First-principles data

Q: What does DFT (PBEsol) give for triclinic ordered CsVTe0.5S0.5Se2 (P1) (remark: without LO-TO splitting)?
A: The highest Γ-point phonon frequency is 439 cm⁻¹.

Task: estimate the r2SCAN+rVV10 result for Ni2Pd7 (Fmmm).
Answer: near-Fermi-level density of states (DOS, window half-width ≈ 0.4 eV) 1.091 states/eV per atom, DOS spin polarization near EF -55.20 % and max. atomic spin moment ms 1.109 μ_B